Simulation summary

* titanium monoaluminide (TiAl) (#123), bromine interstitial (Br(i)), p(HBr) = p(H2) = 1 bar, assuming no compound formation: r2SCAN (remark: not checked against measurements; run without spin, though r2SCAN would give the crystal moments) log10 of the bromine solubility (atoms per host atom) at 100 °C -66.4, log10 of the bromine solubility (atoms per host atom) at 400 °C -39.3, log10 of the bromine solubility (atoms per host atom) at 800 °C -26.6